When Te on O's site in bixbyite In2O3 (Ia-3) (charge +1, spin 1/2, about C1 symmetry, nucleus: In with 6 O at 2.12 to 2.25 Å, 4.24 Å from the atom with the most spin) is calculated with r²SCAN on HSE06 geometries (remark: this charge is never the stable one), the indium-115 quadrupole coupling constant eQV_zz/h is 145 MHz and the site spin magnetisation (Voronoi-cell integration) is 0.008 electrons.